Calculations on Sb-site Ge in a sheet of BiSbSeTe$_2$ (sublattice concentration 1/7) with HSE06 (remark: doubtful) yield an ionization potential of 5.57 eV.
With r2SCAN, we obtain for a neutral Ir monovacancy in strontium magnesium iridium germanide (SrMgIrGe$_2$) in I-4m2 (pure-element reservoirs, 25-atom supercell) a formation energy of 0.94 eV.
Calculations on Ti4TaNb3Ru8 in R-3m with PBEsol yield a DOS within ~0.4 eV of E$_F$ of 1.122 states/eV per atom, a Voigt–Reuss–Hill shear modulus of 72.11 GPa, a Young's modulus E in the Hill approximation of 197.1 GPa, an elastic constant C$_{11}$ of 353.0 GPa, an elastic constant C$_{12}$ of 199.5 GPa and an elastic constant C$_{13}$ of 188.3 GPa.
Calculations on the (10-10) surface of Cu-Al compound Cu$_{11}$Al in P-62m (11.4 Å thick) with HSE06 yield a calculated E$_g$ of 0.00 eV.
Calculations on Nb$_2$C (diniobium carbide) in P-3m1 with rev-vdW-DF2 yield a DOS within ~0.4 eV of E$_F$ of 0.550 states/eV per atom.
With HSE06, we obtain for a Zn$_3$Cd$_2$S$_3$Se$_2$(11-20) slab in R3m (6.0 Å thick) an EA of 3.58 eV.
Calculations on potassium yttrium scandium telluride (K$_2$YScTe$_8$) in P422 with MS1 yield a ΔE$_{mix}$ vs. P4/nbm KScTe$_4$ and P4/nbm KYTe$_4$ of 0.976 meV atom⁻¹.
With r2SCAN, we obtain for a neutral Mg-on-Ag antisite (next to 6 Ag and 6 Ga) in Mg-Ag-Ga compound MgAg$_5$Ga$_6$ in C2/m (pure-element reservoirs, 36-atom supercell) a formation energy of -0.36 eV.
Calculations on Bi-site In in Y-Au-Bi compound YAuBi$_2$ in P4/mmm (sublattice concentration 1/16) with optB88-vdW (remark: doubtful: it includes the strain energy of another functional's geometry) yield a substitutional energy of -0.30 eV.
With MVS, we obtain for the tetragonal SrRbCl2Br (100) surface in P4/mbm, tetragonal (7.6 Å film) an EA of 1.21 eV.
Calculations on Cu-site Cd in Co-Au-Cu-Sn compound CoAu$_2$CuSn$_4$ in P2/m (sublattice concentration 1/4) with HISS yield a DOS within ~0.4 eV of E$_F$ of 0.324 states/eV per atom.
With r2SCAN+D3(BJ)-ATM, we obtain for the (010) surface of strontium copper indium selenide (SrCuInSe$_3$) in P2$_1$/m (8.1 Å thick) a surface energy of 0.57 J m-2.
Calculations on a Li$_2$BrI(110) slab in I-42d (6.4 Å thick) with LDA yield a calculated smallest valence-to-conduction band gap at the same k-point of 4.410 eV.
Calculations on a neutral Sr monovacancy in Sr-Mg-Sn compound SrMg$_2$Sn$_4$ in P-1 (28-atom simulation cell) with r2SCAN+SOC yield a DOS within ~0.4 eV of E$_F$ of 0.337 states/eV per atom.
With r2SCAN, we obtain for the (10-10) surface of Sc6MnAs2 in P-62m (18.7 Å film) a DOS within ~0.2 eV of E$_F$ of 0.732 states/eV per atom.
Calculations on C-site Si in Al$_2$CO (aluminum monoxycarbide) in P-4m2 (sublattice concentration 1/8) with LDA yield a calculated HOMO-LUMO energy gap ΔE$_{HL}$ of 0.096 eV.